Relaxed structures from a DFT study of these cases:
- a Ge dangling bond (backed by three Ge) with added OH near the interface of HfO2 on Ge(001)
- a Ge dangling bond (backed by three Ge) near the interface of HfO2 on Ge(001)

They can include metastable forms and reference structures, such as a clean host or a free molecule. Learned potentials proposed many of the starting structures, and made any amorphous part.

A periodic cell (Ge88H4Hf37O87), relaxed in r2SCAN:
216
Lattice="11.3521 0 0 0 11.3521 0 -0.0988 -0.4446 27.7928" pbc="T T T"
Ge 11.074 8.884 0.392
Ge 0.442 2.509 0.485
Ge 8.207 5.571 0.505
Ge 5.884 7.998 0.484
Ge 2.726 0.065 0.572
Ge 8.718 0.056 0.662
Ge 5.255 3.395 0.69
Ge 3.331 5.094 0.692
Ge 9.87 7.081 1.642
Ge 7.109 9.825 1.719
Ge 4.308 1.412 1.841
Ge 1.326 9.948 1.934
Ge 10.117 1.458 2.025
Ge 1.529 4.121 1.98
Ge 4.251 6.967 1.972
Ge 7.05 4.196 2.117
Ge 11.332 5.653 3.146
Ge 8.53 8.451 3.233
Ge 5.706 11.261 3.191
Ge 2.793 8.469 3.263
Ge 2.887 2.7 3.419
Ge 8.569 2.789 3.386
Ge 0.036 -0.038 3.474
Ge 5.69 5.672 3.494
Ge 7.12 1.291 4.693
Ge 9.975 4.277 4.727
Ge 1.394 7.011 4.663
Ge 9.912 9.842 4.745
Ge 4.263 9.889 4.679
Ge 4.271 4.171 4.806
Ge 7.141 7.113 4.789
Ge 1.473 1.35 4.868
Ge 5.721 2.73 6.143
Ge 2.813 5.611 6.128
Ge -0.001 8.414 6.124
Ge 2.891 -0.093 6.21
Ge 8.508 -0.085 6.156
Ge 0.021 2.824 6.178
Ge 8.544 5.661 6.176
Ge 5.676 8.5 6.161
Ge 7.119 4.184 7.55
Ge 4.232 7.037 7.541
Ge 4.315 1.346 7.607
Ge 9.927 1.361 7.558
Ge 1.444 4.225 7.605
Ge 9.961 7.045 7.617
Ge 1.421 9.819 7.558
Ge 7.105 9.887 7.603
Ge 5.654 5.595 8.941
Ge -0.003 -0.094 8.951
Ge 5.71 -0.072 9.036
Ge 2.876 2.783 8.992
Ge 8.535 2.796 8.993
Ge 0.019 5.619 9.023
Ge 2.81 8.411 9
Ge 8.543 8.486 9.018
Ge 1.424 1.327 10.332
Ge 7.082 7.024 10.329
Ge 7.133 1.37 10.419
Ge 4.258 4.218 10.446
Ge 9.987 4.177 10.429
Ge 4.241 9.837 10.378
Ge 1.382 7.04 10.481
Ge 9.968 9.893 10.487
Ge 8.547 5.675 11.737
Ge 2.813 -0.081 11.753
Ge 0.049 2.684 11.816
Ge 5.696 2.763 11.822
Ge 5.639 8.385 11.759
Ge 8.59 0.032 11.883
Ge 2.754 5.574 11.879
Ge 0.013 8.47 11.973
Ge 7.302 4.095 13.116
Ge 7.061 9.913 13.069
Ge 4.17 1.367 13.17
Ge 4.204 6.976 13.236
Ge 1.336 4.141 13.31
Ge 9.906 7.001 13.349
Ge 1.492 9.929 13.342
Ge 10.06 1.346 13.418
Ge 5.909 5.63 14.285
Ge 5.511 -0.181 14.439
Ge 10.822 5.095 14.54
Ge 8.195 8.358 14.538
Ge 9.126 3.293 14.593
Ge 3.188 8.728 14.632
Ge 2.625 2.539 14.687
O 6.768 7.217 14.686
Ge 0.27 0.078 14.912
O 4.381 9.999 15.235
O 1.485 1.335 15.534
H 6.317 0.475 15.575
O 5.857 5.179 15.997
H 11.269 5.348 15.967
O 3.54 2.847 16.121
O 2.575 8.449 16.229
O 7.982 8.803 16.246
O 8.688 3.001 16.288
O 10.878 10.782 16.337
O 2.996 5.626 16.364
O 8.458 5.925 16.656
Hf 6.561 7.097 16.838
O -0.006 7.898 17.014
O 4.943 8.053 17.177
O 4.3 0.527 17.342
Hf 1.815 6.891 17.431
O 8.059 0.477 17.491
O 5.761 3.012 17.5
Hf 7.474 4.161 17.451
O 2.057 10.628 17.544
Hf 3.963 4.384 17.553
Hf 3.998 9.794 17.562
Hf 2.4 1.29 17.735
O 0.243 5.624 17.906
Hf 6.187 1.091 17.962
Hf 0.223 9.694 18.047
O 2.176 3.312 18.109
Hf 9.812 6.696 18.177
Hf 8.143 9.799 18.152
O 6.075 10.261 18.2
O 5.81 5.601 18.345
Hf 9.709 1.526 18.522
O 7.57 7.694 18.511
O 0.473 1.175 18.584
O 9.831 8.591 18.837
O 9.83 10.87 18.848
O 8.303 5.237 18.947
O 2.779 5.656 18.901
O 1.831 8.308 18.905
O 8.016 2.697 18.957
O 10.448 3.453 18.959
Hf 0.885 4.266 19.293
O 3.913 9.864 19.578
O 2.858 1.108 19.768
O 5.737 0.957 19.858
O 4.222 3.732 19.87
Hf 6.752 6.425 19.911
O 7.722 10.139 20.127
O 0.549 10.193 20.075
O 10.234 6.095 20.161
Hf 9.068 4.02 20.446
O 5.913 8.135 20.496
O 10.051 1.362 20.609
Hf 5.712 10.212 20.561
Hf 0.956 0.841 20.67
O 1.222 2.861 20.834
Hf 2.381 9.075 20.768
Hf 4.412 2.061 20.906
Hf 3.383 5.402 20.863
O 1.235 5.422 21.02
Hf 9.556 10.359 20.958
O 7.855 5.45 21.309
O 3.32 7.328 21.331
O 5.358 5.756 21.453
O 10.424 3.944 21.938
Hf 10.944 6.715 21.945
O 9.514 8.538 21.907
O 8.037 2.998 21.995
O 4.137 9.516 22.048
O 1.987 10.826 21.997
O 5.398 0.287 22.195
O 0.864 8.303 22.153
O 8.339 0.107 22.323
O 10.869 -0.147 22.377
Hf 5.139 7.733 22.399
O 3.196 1.737 22.487
O 5.308 3.176 22.505
Hf 0.997 3.878 22.631
O 3.033 4.404 22.582
Hf 6.787 4.479 22.707
O 6.727 9.168 22.706
Hf 9.608 1.827 22.773
Hf 3.624 -0.145 23.296
O 0.286 2.06 23.418
O 9.507 6.4 23.374
O 6.722 6.645 23.383
O 0.629 5.711 23.517
Hf 0.558 9.862 23.47
Hf 6.803 -0.226 23.699
Hf 8.356 8.156 23.653
Hf 3.833 3.168 24.003
O 4.547 7.4 24.325
O 2.39 9.887 24.33
O 9.411 3.342 24.446
O 10.282 9.053 24.445
O 9.08 0.942 24.611
O 6.565 1.614 24.562
O 4.975 10.365 24.597
O 1.853 3.674 24.68
O 7.276 4.495 24.703
O 3.086 1.376 24.925
O 7.912 9.824 24.896
O 0.2 -0.12 25.136
O 4.794 4.594 25.084
Hf 9.331 5.317 25.092
Hf 1.11 1.713 25.25
Hf 6.035 6.262 25.305
Hf 1.423 5.729 25.437
O 8.074 6.94 25.473
Hf 3.663 8.855 25.537
Hf 7.979 2.443 25.626
Hf 9.633 10.636 25.582
O 2.143 7.531 25.663
O 10.968 5.749 26.135
H 5.512 3.493 26.214
O 5.228 7.81 26.636
O 11.238 2.532 26.663
O 5.986 2.887 26.856
O 8.633 4.18 26.917
H 0.283 8.095 26.858
O 8.393 0.593 26.989
O 2.51 5.003 26.973
O 3.38 9.921 27.225
O 1.57 0.879 27.57
O 6.678 6.065 27.639
O 9.83 9.812 27.583

A periodic cell (Ge88H4Hf37O87, charge -2), relaxed in r2SCAN:
216
Lattice="11.3521 0 0 0 11.3521 0 -0.0988 -0.4446 27.7928" pbc="T T T"
Ge 5.21 3.133 0.191
Ge 0.422 2.452 0.532
Ge 8.176 5.569 0.508
Ge 5.796 7.935 0.546
Ge 11.257 8.682 0.523
Ge 2.736 0.063 0.684
Ge 3.366 4.902 0.665
Ge 8.82 10.873 0.78
Ge 9.878 6.987 1.729
Ge 10.031 1.302 1.93
Ge 4.335 1.471 1.875
Ge 6.873 4.002 1.861
Ge 7.074 9.606 1.904
Ge 1.512 4.076 2.015
Ge 4.164 6.828 1.988
Ge 1.369 9.9 2.041
Ge 8.476 2.719 3.233
Ge 11.303 5.549 3.209
Ge 5.676 11.222 3.211
Ge 2.816 8.393 3.321
Ge 5.703 5.535 3.407
Ge 8.522 8.287 3.366
Ge 2.852 2.636 3.461
Ge -0.005 11.276 3.485
Ge 7.112 1.252 4.68
Ge 9.891 4.146 4.696
Ge 1.374 6.945 4.691
Ge 4.266 9.827 4.715
Ge 4.26 4.121 4.797
Ge 7.086 6.945 4.826
Ge 9.897 9.785 4.776
Ge 1.428 1.294 4.896
Ge 5.699 2.673 6.141
Ge 2.805 5.551 6.14
Ge -0.017 8.356 6.148
Ge 11.316 2.758 6.189
Ge 8.512 5.537 6.199
Ge 5.669 8.418 6.177
Ge 2.864 11.198 6.222
Ge 8.485 11.223 6.162
Ge 4.29 1.295 7.611
Ge 9.894 1.304 7.584
Ge 7.084 4.103 7.585
Ge 1.408 4.172 7.602
Ge 4.209 6.981 7.563
Ge 9.929 6.971 7.613
Ge 1.401 9.763 7.579
Ge 7.087 9.831 7.608
Ge 5.687 -0.121 9.041
Ge 2.847 2.737 8.994
Ge 8.507 2.736 9.024
Ge 5.633 5.543 8.96
Ge -0.003 5.57 9.034
Ge 2.791 8.362 9.018
Ge 8.527 8.431 9.023
Ge -0.023 11.207 8.966
Ge 1.397 1.288 10.344
Ge 7.061 6.979 10.343
Ge 7.107 1.32 10.441
Ge 9.959 4.134 10.443
Ge 4.217 9.796 10.388
Ge 4.23 4.175 10.458
Ge 1.357 7 10.494
Ge 9.951 9.843 10.498
Ge 2.793 -0.114 11.761
Ge 0.025 2.65 11.831
Ge 5.675 2.729 11.839
Ge 8.525 5.635 11.759
Ge 5.619 8.351 11.767
Ge 8.578 -0.007 11.894
Ge 2.733 5.543 11.89
Ge -0.002 8.435 11.994
Ge 7.043 9.883 13.07
Ge 4.148 1.335 13.178
Ge 7.273 4.067 13.152
Ge 4.178 6.955 13.248
Ge 1.314 4.115 13.315
Ge 10.034 1.323 13.441
Ge 9.887 6.968 13.366
Ge 1.473 9.912 13.36
Ge 5.879 5.617 14.309
Ge 5.509 -0.196 14.443
Ge 8.177 8.338 14.539
Ge 9.108 3.273 14.632
Ge 10.809 5.068 14.559
Ge 3.185 8.727 14.641
Ge 2.618 2.532 14.686
O 6.741 7.207 14.698
Ge 0.259 0.074 14.93
O 4.395 9.98 15.248
O 1.472 1.341 15.545
H 6.318 0.479 15.566
O 5.824 5.194 16.026
H 11.258 5.32 15.986
O 3.555 2.88 16.093
O 2.58 8.469 16.24
O 7.957 8.812 16.235
O 8.702 3.015 16.343
O 2.981 5.645 16.357
O 10.86 10.792 16.359
O 8.438 5.936 16.669
Hf 6.54 7.12 16.854
O 0.025 7.912 16.997
O 4.903 8.028 17.234
O 4.269 0.558 17.341
Hf 1.819 6.918 17.438
O 8.064 0.527 17.5
O 5.76 3.021 17.507
Hf 7.465 4.182 17.495
Hf 3.957 4.4 17.542
O 2.048 10.646 17.54
Hf 4.003 9.804 17.588
Hf 2.374 1.3 17.751
O 0.238 5.649 17.917
Hf 6.16 1.086 17.957
O 2.16 3.334 18.076
Hf 0.22 9.71 18.058
Hf 8.141 9.84 18.136
O 6.075 10.287 18.053
Hf 9.807 6.709 18.175
O 5.818 5.61 18.363
Hf 9.694 1.576 18.532
O 7.548 7.732 18.516
O 0.442 1.229 18.581
O 9.81 8.63 18.721
O 2.771 5.676 18.891
O 1.835 8.34 18.915
O 9.811 10.919 18.904
O 8.004 2.74 19.013
O 10.426 3.506 18.98
O 8.306 5.276 18.971
Hf 0.883 4.274 19.289
O 3.94 9.907 19.604
O 2.824 1.125 19.771
O 4.195 3.761 19.838
O 5.703 0.956 19.855
Hf 6.739 6.476 19.919
O 7.669 10.221 20.092
O 0.599 10.255 20.057
O 10.215 6.192 20.173
Hf 9.044 4.052 20.495
O 5.879 8.179 20.484
O 10.037 1.429 20.633
Hf 0.922 0.883 20.698
Hf 5.714 10.263 20.677
O 1.236 2.896 20.83
Hf 2.37 9.155 20.781
Hf 4.382 2.095 20.893
Hf 3.373 5.446 20.851
O 1.222 5.46 21.009
Hf 9.453 10.546 21.01
O 7.817 5.484 21.315
O 3.283 7.377 21.337
O 5.325 5.817 21.446
O 10.447 3.936 21.926
Hf 11.006 6.771 21.931
O 9.483 8.705 21.855
O 1.949 10.906 22.033
O 8.034 3.091 22.1
O 4.071 9.582 22.085
O 5.354 0.383 22.23
O 0.858 8.388 22.174
O 8.277 0.283 22.337
O 10.834 -0.062 22.411
O 5.308 3.206 22.414
Hf 5.093 7.808 22.388
O 3.18 1.813 22.499
O 3.043 4.43 22.545
Hf 1.032 3.903 22.648
O 6.638 9.344 22.584
Hf 6.697 4.587 22.724
Hf 9.623 1.939 22.858
Hf 3.581 -0.059 23.341
O 9.522 6.522 23.274
O 6.738 6.788 23.306
O 0.322 2.103 23.445
O 0.615 5.722 23.518
Hf 8.32 8.25 23.525
Hf 0.524 9.944 23.514
Hf 6.755 -0.027 23.768
Hf 3.917 3.212 23.996
O 4.651 7.605 24.345
O 9.56 3.475 24.442
O 10.275 9.083 24.446
O 2.352 9.99 24.397
O 6.383 1.821 24.636
O 4.97 10.49 24.629
O 8.911 1.036 24.728
O 1.925 3.715 24.675
O 7.359 4.647 24.65
O 4.9 4.827 24.699
O 7.898 9.893 24.702
O 3.097 1.411 24.938
Hf 9.439 5.481 25.041
O 0.1 -0.029 25.164
Hf 1.128 1.75 25.291
Hf 6.104 6.418 25.292
Hf 1.507 5.754 25.444
O 8.108 7.094 25.379
Hf 7.943 2.756 25.531
O 2.235 7.556 25.589
Hf 3.68 8.955 25.582
Hf 9.544 10.608 25.614
O 11.047 5.87 26.116
O -0.009 2.608 26.716
O 5.207 7.862 26.688
O 8.66 4.514 26.776
O 2.538 5.06 26.998
O 8.121 -0.323 27.059
H 0.624 7.833 27.106
O 3.36 9.931 27.294
H 7.81 1.17 27.384
O 7.934 2.149 27.427
O 1.55 0.822 27.627
O 6.686 6.125 27.612
O 10.031 9.515 27.608

A periodic cell (Ge88H4Hf37O87, charge -1, net moment 1 μB), relaxed in r2SCAN:
216
Lattice="11.3521 0 0 0 11.3521 0 -0.0988 -0.4446 27.7928" pbc="T T T"
Ge 11.093 8.911 0.384
Ge 0.488 2.533 0.489
Ge 8.225 5.603 0.517
Ge 5.912 8.018 0.489
Ge 2.747 0.089 0.604
Ge 3.414 5.091 0.631
Ge 8.766 0.091 0.663
Ge 5.285 3.337 0.752
Ge 9.891 7.121 1.643
Ge 7.141 9.858 1.715
Ge 4.302 1.42 1.926
Ge 1.584 4.169 1.942
Ge 1.34 9.963 1.946
Ge 10.156 1.493 2.036
Ge 4.273 6.972 1.962
Ge 7.071 4.218 2.127
Ge 0 5.666 3.119
Ge 8.544 8.475 3.237
Ge 5.729 11.261 3.213
Ge 2.808 8.473 3.262
Ge 2.878 2.741 3.443
Ge 8.595 2.809 3.397
Ge 0.052 -0.021 3.487
Ge 5.698 5.685 3.502
Ge 7.141 1.308 4.705
Ge 10.009 4.303 4.731
Ge 1.401 7.021 4.664
Ge 4.28 9.892 4.687
Ge 4.28 4.191 4.828
Ge 7.156 7.128 4.794
Ge 9.922 9.86 4.759
Ge 1.476 1.374 4.888
Ge 2.809 5.622 6.143
Ge 0 8.416 6.13
Ge 2.895 -0.089 6.209
Ge 8.512 -0.077 6.175
Ge 5.728 2.735 6.154
Ge 0.014 2.827 6.196
Ge 8.549 5.664 6.173
Ge 5.676 8.495 6.171
Ge 4.314 1.35 7.617
Ge 9.928 1.368 7.583
Ge 1.44 4.229 7.623
Ge 7.126 4.191 7.56
Ge 4.234 7.04 7.559
Ge 9.955 7.05 7.627
Ge 1.421 9.827 7.563
Ge 7.104 9.886 7.617
Ge -0.02 -0.112 8.962
Ge 5.702 -0.074 9.047
Ge 2.864 2.776 9.004
Ge 8.523 2.792 9.009
Ge 0.002 5.615 9.039
Ge 5.638 5.579 8.952
Ge 2.797 8.408 9.005
Ge 8.528 8.473 9.036
Ge 1.402 1.321 10.342
Ge 7.123 1.367 10.44
Ge 7.068 7.003 10.351
Ge 4.228 9.832 10.386
Ge 4.251 4.207 10.469
Ge 9.967 4.174 10.453
Ge 1.368 7.04 10.492
Ge 9.958 9.883 10.508
Ge 2.789 -0.094 11.754
Ge 0.021 2.671 11.832
Ge 8.518 5.649 11.78
Ge 5.611 8.366 11.765
Ge 8.565 0.013 11.896
Ge 5.682 2.748 11.853
Ge 2.723 5.556 11.881
Ge -0.016 8.445 11.991
Ge 7.035 9.891 13.079
Ge 4.147 1.345 13.181
Ge 7.278 4.07 13.187
Ge 4.168 6.961 13.24
Ge 1.31 4.133 13.324
Ge 1.468 9.917 13.342
Ge 10.024 1.336 13.436
Ge 9.887 6.981 13.385
Ge 5.857 5.616 14.316
Ge 5.478 -0.213 14.447
Ge 10.802 5.073 14.57
Ge 8.158 8.334 14.555
Ge 3.154 8.712 14.634
Ge 2.599 2.522 14.682
Ge 9.116 3.265 14.676
O 6.724 7.201 14.724
Ge 0.239 0.063 14.903
O 4.367 9.959 15.259
O 1.452 1.323 15.539
H 6.288 0.451 15.579
O 5.779 5.188 16.038
H 11.258 5.339 15.991
O 3.507 2.837 16.126
O 2.537 8.452 16.237
O 7.946 8.79 16.265
O 10.846 10.771 16.331
O 8.735 2.976 16.401
O 2.935 5.625 16.355
O 8.407 5.902 16.694
Hf 6.521 7.094 16.871
O -0.051 7.907 17.036
O 4.886 8.019 17.239
O 4.252 0.509 17.319
Hf 1.776 6.898 17.436
O 8.013 0.491 17.487
O 5.747 3.002 17.497
Hf 7.457 4.159 17.503
Hf 3.937 4.396 17.535
Hf 3.947 9.775 17.573
O 2.015 10.636 17.551
Hf 2.358 1.303 17.701
Hf 6.128 1.067 17.927
O 0.2 5.65 17.954
Hf 0.186 9.709 18.042
O 2.141 3.328 18.092
Hf 8.116 9.813 18.149
Hf 9.768 6.717 18.222
O 6.046 10.248 18.184
O 5.795 5.594 18.384
Hf 9.666 1.567 18.498
O 7.559 7.689 18.534
O 0.435 1.214 18.566
O 9.802 10.906 18.825
O 2.76 5.678 18.883
O 1.822 8.331 18.904
O 9.802 8.624 18.862
O 7.988 2.712 19.021
O 10.406 3.482 18.994
O 8.277 5.243 18.998
Hf 0.857 4.258 19.292
O 3.902 9.888 19.591
O 2.819 1.12 19.738
O 5.697 0.955 19.832
O 4.188 3.756 19.826
Hf 6.735 6.425 19.947
O 0.511 10.213 20.075
O 7.707 10.164 20.121
O 10.172 6.156 20.206
Hf 9.016 4.015 20.503
O 5.907 8.15 20.509
O 10.037 1.375 20.605
Hf 5.708 10.228 20.576
Hf 0.931 0.859 20.654
Hf 4.375 2.079 20.85
O 1.205 2.872 20.834
Hf 3.363 5.441 20.832
Hf 2.369 9.103 20.767
Hf 9.552 10.394 20.94
O 1.203 5.449 21.002
O 3.298 7.359 21.339
O 7.791 5.422 21.364
O 5.319 5.784 21.485
O 9.516 8.578 21.91
O 10.414 3.926 21.95
Hf 10.952 6.763 21.951
O 1.983 10.854 21.989
O 8.027 3.01 22.098
O 4.129 9.541 22.057
O 5.413 0.304 22.195
O 0.867 8.346 22.167
O 8.34 0.131 22.307
O 10.867 -0.112 22.375
O 5.315 3.139 22.406
Hf 5.13 7.763 22.411
O 3.198 1.744 22.468
O 3.013 4.373 22.491
Hf 0.99 3.899 22.629
O 6.721 9.222 22.704
Hf 9.632 1.852 22.774
Hf 6.703 4.499 22.792
Hf 3.64 -0.12 23.288
O 0.319 2.079 23.425
O 9.535 6.438 23.381
O 6.758 6.713 23.383
O 0.653 5.74 23.52
Hf 0.568 9.913 23.475
Hf 8.367 8.2 23.646
Hf 6.828 -0.171 23.697
Hf 3.867 3.195 23.919
O 4.584 7.498 24.34
O 10.299 9.095 24.448
O 2.396 9.945 24.352
O 9.505 3.372 24.491
O 9.023 0.973 24.58
O 6.522 1.664 24.628
O 1.896 3.708 24.647
O 4.939 4.754 24.599
O 4.987 10.424 24.612
O 7.369 4.524 24.756
O 3.15 1.428 24.931
O 7.92 9.861 24.89
O 0.195 -0.057 25.132
Hf 9.388 5.351 25.096
Hf 1.163 1.753 25.251
Hf 6.086 6.323 25.295
Hf 1.478 5.758 25.424
O 8.117 6.981 25.471
Hf 8.024 2.511 25.63
Hf 3.688 8.914 25.555
Hf 9.639 10.682 25.579
O 2.173 7.568 25.664
O 11.037 5.751 26.158
H 5.596 1.948 26.346
O 5.248 7.841 26.643
O -0.038 2.583 26.663
O 2.743 5.008 26.841
O 8.664 4.182 26.95
H 0.324 8.125 26.861
O 8.472 0.626 26.98
O 6.069 2.525 26.975
O 3.433 9.965 27.255
O 1.608 0.894 27.569
O 6.697 6.081 27.617
O 9.861 9.842 27.565

A periodic cell (Ge88H4Hf37O87, charge -1, net moment 1 μB), relaxed in r2SCAN:
216
Lattice="11.3521 0 0 0 11.3521 0 -0.0988 -0.4446 27.7928" pbc="T T T"
Ge 11.085 8.933 0.391
Ge 0.458 2.548 0.492
Ge 8.216 5.612 0.508
Ge 5.897 8.033 0.486
Ge 2.736 0.105 0.576
Ge 8.732 0.109 0.67
Ge 5.272 3.434 0.694
Ge 3.354 5.128 0.693
Ge 9.886 7.13 1.636
Ge 7.128 9.864 1.72
Ge 4.325 1.453 1.842
Ge 1.337 9.991 1.942
Ge 10.134 1.506 2.039
Ge 1.555 4.157 1.984
Ge 4.263 7.004 1.978
Ge 7.064 4.235 2.124
Ge 11.337 5.681 3.132
Ge 8.541 8.482 3.234
Ge 5.714 11.29 3.187
Ge 2.797 8.503 3.268
Ge 2.898 2.727 3.425
Ge 8.58 2.827 3.399
Ge 0.042 -0.005 3.484
Ge 5.697 5.705 3.502
Ge 7.128 1.32 4.697
Ge 9.995 4.318 4.734
Ge 1.396 7.038 4.663
Ge 4.275 9.923 4.68
Ge 4.277 4.199 4.815
Ge 7.153 7.145 4.796
Ge 9.916 9.872 4.754
Ge 1.483 1.38 4.88
Ge 5.722 2.749 6.149
Ge 2.807 5.634 6.133
Ge -0.004 8.431 6.128
Ge 2.89 -0.077 6.213
Ge 8.506 -0.062 6.165
Ge 0.017 2.842 6.182
Ge 8.543 5.68 6.178
Ge 5.673 8.518 6.161
Ge 4.232 7.055 7.547
Ge 4.311 1.365 7.615
Ge 9.93 1.381 7.57
Ge 1.439 4.243 7.614
Ge 7.122 4.202 7.558
Ge 9.953 7.063 7.626
Ge 1.418 9.835 7.563
Ge 7.101 9.903 7.61
Ge 5.636 5.594 8.944
Ge -0.021 -0.098 8.955
Ge 5.699 -0.061 9.043
Ge 2.86 2.791 8.998
Ge 8.525 2.804 9.001
Ge 0.006 5.628 9.033
Ge 2.797 8.417 9.002
Ge 8.526 8.491 9.028
Ge 1.404 1.331 10.337
Ge 7.066 7.022 10.339
Ge 7.125 1.379 10.431
Ge 9.972 4.185 10.445
Ge 4.226 9.844 10.385
Ge 4.247 4.222 10.46
Ge 1.371 7.05 10.491
Ge 9.957 9.896 10.501
Ge 2.789 -0.082 11.757
Ge 0.026 2.679 11.827
Ge 5.676 2.759 11.837
Ge 8.523 5.67 11.759
Ge 5.612 8.378 11.761
Ge 8.566 0.024 11.889
Ge 2.725 5.566 11.881
Ge -0.013 8.46 11.984
Ge 7.28 4.085 13.147
Ge 7.037 9.905 13.074
Ge 4.148 1.36 13.183
Ge 4.174 6.97 13.239
Ge 1.314 4.138 13.323
Ge 1.467 9.927 13.347
Ge 10.03 1.34 13.429
Ge 9.889 6.995 13.373
Ge 5.873 5.622 14.3
Ge 5.483 -0.198 14.444
Ge 8.165 8.351 14.546
Ge 9.107 3.278 14.631
Ge 10.797 5.081 14.551
Ge 3.159 8.721 14.635
Ge 2.597 2.526 14.695
O 6.733 7.213 14.707
Ge 0.239 0.069 14.916
O 4.365 9.977 15.255
H 6.29 0.461 15.582
O 1.454 1.326 15.553
O 5.821 5.181 16.02
H 11.25 5.338 15.975
O 3.5 2.833 16.145
O 2.554 8.449 16.241
O 8.696 2.988 16.343
O 7.947 8.802 16.258
O 10.851 10.779 16.35
O 2.97 5.622 16.374
O 8.43 5.921 16.672
Hf 6.534 7.099 16.852
O -0.026 7.901 17.027
O 4.908 8.033 17.222
O 4.273 0.517 17.337
Hf 1.797 6.894 17.441
O 8.032 0.482 17.497
O 5.745 3.008 17.506
Hf 7.459 4.163 17.471
Hf 3.946 4.387 17.559
Hf 3.966 9.784 17.566
O 2.033 10.632 17.555
Hf 2.379 1.3 17.72
Hf 6.153 1.081 17.948
O 0.225 5.635 17.929
O 2.16 3.32 18.127
Hf 0.201 9.701 18.051
Hf 9.793 6.704 18.189
Hf 8.125 9.804 18.156
O 6.054 10.255 18.205
O 5.798 5.595 18.368
Hf 9.685 1.543 18.514
O 7.557 7.695 18.523
O 0.454 1.189 18.583
O 9.811 8.603 18.841
O 9.81 10.885 18.85
O 2.766 5.665 18.91
O 1.819 8.315 18.914
O 8.005 2.709 18.986
O 10.434 3.464 18.973
O 8.291 5.244 18.963
Hf 0.872 4.273 19.306
O 3.896 9.876 19.585
O 5.716 0.962 19.85
O 2.843 1.122 19.764
O 4.209 3.745 19.876
Hf 6.74 6.431 19.924
O 0.526 10.201 20.082
O 7.707 10.152 20.132
O 10.215 6.116 20.178
Hf 9.052 4.024 20.46
O 5.901 8.145 20.504
O 10.039 1.371 20.61
Hf 5.697 10.221 20.562
Hf 0.944 0.853 20.661
O 1.211 2.87 20.848
Hf 2.369 9.087 20.774
Hf 4.398 2.07 20.902
Hf 3.372 5.417 20.868
O 1.222 5.435 21.029
Hf 9.543 10.387 20.961
O 7.84 5.455 21.323
O 3.309 7.342 21.339
O 5.344 5.769 21.468
O 10.416 3.938 21.947
O 9.51 8.564 21.913
O 8.026 3.009 22.015
Hf 10.938 6.737 21.954
O 1.979 10.842 21.994
O 4.129 9.53 22.054
O 5.39 0.303 22.193
O 0.859 8.32 22.166
O 8.332 0.126 22.328
O 10.864 -0.121 22.383
Hf 5.131 7.748 22.408
O 3.188 1.752 22.488
O 5.299 3.186 22.501
Hf 0.989 3.89 22.645
O 3.023 4.416 22.584
Hf 6.774 4.491 22.726
O 6.719 9.186 22.711
Hf 9.612 1.848 22.782
Hf 3.616 -0.127 23.296
O 0.285 2.08 23.441
O 9.502 6.423 23.377
O 6.719 6.666 23.388
O 0.617 5.721 23.526
Hf 0.552 9.888 23.476
Hf 6.796 -0.202 23.701
Hf 8.351 8.18 23.658
Hf 3.831 3.182 24.003
O 4.544 7.422 24.332
O 2.385 9.912 24.333
O 10.275 9.079 24.449
O 9.415 3.369 24.457
O 9.082 0.969 24.613
O 6.569 1.638 24.565
O 4.97 10.388 24.597
O 1.857 3.692 24.689
O 7.281 4.521 24.714
O 3.094 1.394 24.927
O 7.906 9.853 24.899
O 0.199 -0.099 25.143
O 4.802 4.618 25.06
Hf 9.336 5.34 25.102
Hf 1.117 1.73 25.27
Hf 6.038 6.289 25.314
Hf 1.427 5.75 25.446
O 8.076 6.969 25.472
Hf 3.661 8.88 25.544
Hf 7.983 2.467 25.638
Hf 9.629 10.664 25.587
O 2.141 7.556 25.655
O 10.972 5.777 26.144
H 5.524 3.518 26.209
O 5.23 7.842 26.637
O 11.247 2.568 26.668
O 6 2.918 26.852
O 8.641 4.212 26.92
H 0.302 8.155 26.857
O 8.397 0.642 26.99
O 2.535 5.04 26.967
O 3.377 9.952 27.222
O 1.579 0.913 27.559
O 6.68 6.093 27.628
O 9.841 9.867 27.579
